Computed values

Formula, Symmetry, Case, Functional, Remark, Result
amorphous SiO2 with 4.1 OH groups/nm², -, "Zr atom (in Cl2Zr; bonded to 2 Cl, and to 2 O of the surface) of the adsorbed product of the step O-H* + O-ZrCl3* → (O)2ZrCl2* + HCl (earlier: ZrCl4 binds at O-H and loses Cl as HCl), surface coverage 0.69 nm⁻²", r2SCAN ΔSCF on r2SCAN+rVV10 geometries, "its lab check passed, but had no case like this; one small patch, and a learned potential made the glass; the surface is metastable, as it has a lower form; its calibration, in a metal, may not carry over; the product may have lower forms; less sure for a transition metal in a compound", "core-level Zr 3d5/2 binding energy (from the vacuum level of the adsorbate-free surface, calibrated to one measured line) 188.57 eV"
the reaction WO(OH)Cl2* → WO2Cl2* + H* on Si-terminated tetragonal WSi2(112), -, -, harmonic transition-state theory on rev-vdW-DF2, this method missed its lab check on barriers, "log10 of the backward rate constant in s⁻¹ (300 °C, per site at unit coverages) -1.3"
dissociative electron attachment to gas-phase TaCl4(OCH2CF3) yielding TaCl3(OCH2CF3)⁻ + Cl, -, -, r2SCAN-D4//ωB97X-D3(BJ), not checked against measurements, thermochemical threshold energy at 0 K 2.29 eV
low-density amorphous InGaZnO4 (4.75 g/cm³), -, "O atom (bonded to 1 In, 1 Ga and 1 Zn; 2.69 Å from the defect) at interstitial H (charge +1; as a hydroxyl; nearest metals In at 2.5 Å, In at 2.6 Å, In at 2.7 Å, Zn at 2.9 Å and Ga at 3.2 Å)", LAK on r2SCAN geometries, such values missed their lab check; a learned potential made the glass, quadrupole coupling C_Q of ¹⁷O 5.15 MHz
Si–Cl bond-breaking reaction in water between HF and the SiH(SiH3)2–Cl cluster model of halogen-etched Si, -, "associative attack at 1 molar etchant, with 3 more water molecules included explicitly", ωB97M-V/SMD//B3LYP-D4, this method missed its lab check, electronic energy of the reactant complex relative to the separated reactants -22.7 kJ/mol; electronic energy of the first transition state relative to the separated reactants (Si-F forms and 2 H transfers) -15.6 kJ/mol; electronic energy of the intermediate relative to the separated reactants (adduct) -56.2 kJ/mol; electronic energy of the second transition state relative to the separated reactants (Si-Cl breaks and H transfer) -52.7 kJ/mol; electronic energy of the product complex relative to the separated reactants -64.7 kJ/mol
the reaction SiFI* → SiF* + I* on Si-terminated hexagonal MoSi2(10-11), -, -, rev-vdW-DF2, not checked against measurements; the surface itself rearranges, reaction energy (each species adsorbed separately) -0.51 eV
"hydroxylated m-ZrO2(-111), bridging OH coverage 4.5 nm⁻²", -, "reaction Ru(tmm)(CO)3 → RuC7H6O3* (in which its C bonds to the surface's O; Ru(tmm)(CO)3 = tricarbonyl(trimethylenemethane)ruthenium), 1.33 nm² surface unit cell, gas-phase pressure of 10 Pa", transition-state theory on ωB97M-V//r2SCAN+rVV10, "r2SCAN+rVV10 missed its lab check on sticking probabilities; the product can fall back, so it assumes a further step that takes 1 s; with estimated vibrations", "log10 of the net rate per site in s⁻¹, ignoring competing reactions (150 °C) -8.0; log10 of the net rate per site in s⁻¹, ignoring competing reactions (250 °C) -9.2; log10 of the net rate per site in s⁻¹, ignoring competing reactions (350 °C) -9.9; log10 of the net rate per site in s⁻¹, ignoring competing reactions (450 °C) -10.5"
pre-reaction complex of the gas-phase insertion Al(CH3)2Cl + SiCl2 → Al(SiCl2CH3)(CH3)Cl, -, singlet spin state, PW6B95-D3(BJ)//ωB97X-D3(BJ), not checked against measurements, enthalpy at 298 K relative to the separated reactants -87.3 kJ/mol
bare Ru(0001), -, "surface Ru atom (bonded to 9 Ru, and to O of the adsorbate; 0.1 Å above the adsorbate-free surface's top heavy atom; one of 2 alike) beside intact adsorbed MoO2Cl2, coverage 0.99 per nm²", r2SCAN ΔSCF on r2SCAN+rVV10 geometries, "its lab check passed, but had no case like this; partly dissociated, with a bond stretched by over 18%; at best metastable, as a reacted form is lower", "core-level Ru 3d5/2 binding energy (from the Fermi level, calibrated to one measured line) 279.91 eV; core-level Ru 3d5/2 binding-energy shift (relative to the substrate's own line) -0.09 eV; initial-state part of the Ru 3d5/2 shift (relative to the substrate's own line) -0.03 eV; final-state (screening) part of the Ru 3d5/2 shift (relative to the substrate's own line) -0.06 eV"
a single Ti adatom at a close-packed step of Mo(110), -, -, DFT (PBEsol), -, energy at the step's foot relative to the terrace -0.868 eV
aniline adsorbed on a free monolayer of WS2, -, "non-dissociative adsorption, θ = 0.72 nm⁻²", HSE06-D3//r2SCAN+rVV10, not checked against measurements, adsorption energy (negative if bound) -0.88 eV
bixbyite In2O3, Ia-3, "Cu on In's site, S6-symmetric In site, neutral, 2 unpaired electrons, 1e20 defects/cm³", HSE06 (partly with r2SCAN force constants) + T-matrix and Boltzmann transport, the same calculation in r2SCAN missed its lab check; leaves out scattering by the defect's spin or reorientation, mean phonon-defect scattering rate from the mass change alone (0.5 THz) 0.0029 ns⁻¹; mean phonon-defect scattering rate from the mass change alone (1 THz) 0.045 ns⁻¹; mean phonon-defect scattering rate from the mass change alone (1.5 THz) 0.23 ns⁻¹; mean phonon-defect scattering rate from the mass change alone (2 THz) 0.77 ns⁻¹; mean phonon-defect scattering rate from the mass change alone (3 THz) 8.1 ns⁻¹; mean phonon-defect scattering rate from the mass change alone (4 THz) 20 ns⁻¹